{"formula": "polar o-phase (Pca21) ZrO₂ (001) film with 6 layers of metal ions and vacuum on both sides", "case": "polar axis c, 1×2 cell, with 2 × (OH⁻ added on the positive face and H⁺ added on the negative face), doped with 2 Ga for Zr and 1 O vacancy per 53 Å² cell, dopants in the outermost cation layer at the polarization's positive face", "xc": "PBEsol on r2SCAN+rVV10 geometries", "remark": "not checked against measurements; includes a lasting rearrangement of the host", "solution energy per Ga from beta-Ga₂O₃, precipitating monoclinic ZrO₂ [eV per Ga]": 0.141}